Simulation summary

* C28H29ClCuN3O4 (space group P1, triclinic): r2SCAN+rVV10 shifted to the HSE06 gap n (λ = 589 nm, E at 28° to a) 1.71, n (λ = 589 nm, E at 17° to c) 1.82, refractive index n at 41° from [010] (λ = 589 nm) 1.86
* Al4 O11 Y4 (space group P1, triclinic): r2SCAN shifted to the HSE06 gap n (λ = 589 nm, E at 27° to c) 2.13, refractive index n at 36° from [010] (λ = 589 nm) 2.20, n (λ = 589 nm, E at 45° to a) 2.31
* Cu1 La2 O4 (space group Cmce, orthorhombic): r2SCAN shifted to the HSE06 gap index of refraction along a at a wavelength of 589 nm 2.34, RI at 589 nm (along b) 2.08, index of refraction for c-polarized light (589 nm) 2.39
* Gd1 Rb2 S4 Tb1 (space group P-3m1, trigonal): r2SCAN+rVV10 shifted to the HSE06 gap n⊥c (λ = 589 nm) 2.31, index of refraction for c-polarized light (589 nm) 2.19
* Cu1 S4 Sb1 Tl2 (space group I-4, tetragonal): r2SCAN+rVV10 shifted to the HSE06 gap n⊥c (λ = 589 nm) 3.76, index of refraction for c-polarized light (589 nm) 3.52
* C11H13N5O4S (space group P-1, triclinic): r2SCAN+rVV10 shifted to the HSE06 gap refractive index n at 28° from [010] (λ = 589 nm) 1.62, n (λ = 589 nm, E at 23° to c) 1.78, n (λ = 589 nm, E at 41° to a) 2.01
* CsZn4P3 (space group P4/mmm): r2SCAN shifted to the HSE06 gap n⊥c (λ = 589 nm) 3.32, index of refraction for c-polarized light (589 nm) 3.18
* alpha-GeTe (space group R3m, rhombohedral): r2SCAN+rVV10 shifted to the HSE06 gap n⊥c (λ = 589 nm) 5.72, index of refraction for c-polarized light (589 nm) 6.22 [measured: refractive index = 6 (distorted rock-salt, electronic part, low-frequency (long-wavelength) limit), refractive index = 6]
* Bi1 La1 S3 (space group P21/c, monoclinic): r2SCAN+rVV10 shifted to the HSE06 gap n (λ = 589 nm, E at 20° to c) 3.09, n (λ = 589 nm, E at 26° to a) 3.39, RI at 589 nm (along b) 3.39
* Cr1 Hf1 Na1 S4 (space group P2/m, monoclinic): r2SCAN shifted to the HSE06 gap refractive index at 589 nm nearly normal to the ab plane 2.46, n (λ = 589 nm, E at 4° to a) 3.01, RI at 589 nm (along b) 3.20
* Ga(NH3)2Cl3 (space group C2/m): r2SCAN+rVV10 shifted to the HSE06 gap n (λ = 589 nm, E at 8° to c) 1.68, 589 nm index of refraction with vibration direction approximately normal to (100) 1.78, RI at 589 nm (along b) 1.78
* Ti2Pt2InBi (space group I-42d): r2SCAN shifted to the HSE06 gap n⊥c (λ = 589 nm) 5.80, index of refraction for c-polarized light (589 nm) 6.03